Computed values

When Sr₂AgAl [Amm2, No. 38] is calculated with LDA, the ΔEf is -0.21 eV/atom.

We ran optB86b-vdW on Al₆AsN₅ [P31m, No. 157] (remark: doubtful: it includes the strain energy of another functional's geometry) and found that its ΔEf is -1.26 eV/atom.